At the rev-vdW-DF2 level, InZnI<sub>3</sub> (C2/m, monoclinic) shows a computed minimum direct band gap of 2.413 eV.

According to TPSS, SiS2 (P21/c) has a computed minimum direct band gap of 3.245 eV.